compound & space group & method & shortest bond length from Se to its first coordination sphere [Å] & maximum first-shell bond length around selenium [Å] \\
\hline
GaInCu2Se2Te2 & C2 & r²SCAN & 2.423 & 2.645 \\